Simulation summary

H interstitial in a metal–insulator–metal stack of amorphous Al2O3 with Ru(0001) electrodes, 3.1 Å inside the electrode from interface 1, 10.5×10¹³ per cm² / DFT-r2SCAN (remark: one site in one model; only its sign was checked against measurements) / shift of the electron barrier (positive if the effective work function rises) 0.01 eV
the gas-phase reaction Hf(CH3O)3Cp + HOSiH2OSiH2OH → Hf(OSiH2OSiH2OH)(CH3O)3 + CpH, path: direct proton transfer from the second OH; second reactant: a molecular model of a pair of neighbouring silanols; surface modeled: silica / PW6B95-D3(BJ)//ωB97X-D3(BJ) (remark: not checked against measurements) / transition-state enthalpy at 298 K (relative to the separated reactants, singlet path, step 1 of 2) -5.6 kJ/mol